C5H12Cl2N4OZn (P-1, #2) / r2SCAN+rVV10 / second-order elastic constant C24: 3.9 GPa / second-order elastic constant C25: 0.0 GPa / second-order elastic constant C26: 7.5 GPa / second-order elastic constant C34: -3.2 GPa / second-order elastic constant C35: -1.9 GPa / second-order elastic constant C36: 1.1 GPa
AuPt2V (P4/mmm, #123) / r²SCAN (remark: metallic, and in good metals electrons carry most of the heat) / bulk-to-shear modulus ratio: 3.08 / longitudinal speed of sound: 4.04 km/s / transverse elastic wave velocity v_t: 1.92 km/s / Debye sound velocity v_D: 2.16 km/s / Debye temperature: 259 K / theoretical minimum κ_L: 0.71 W/m·K
VGeSb (P4/nmm), 121Sb Mössbauer spectrum / r²SCAN / Sb IS vs. InSb: 0.20 mm/s / Sb quadrupole coupling constant: -2.01 mm/s / principal EFG component V_zz at the Sb site: 4.59 ×10²¹ V/m² / quadrupole asymmetry parameter for antimony: 0.00
MgPd4Ga2Al (R-3m) / r²SCAN / ρλ product along the least favorable axis: 13.9 ×10⁻¹⁶ Ω m²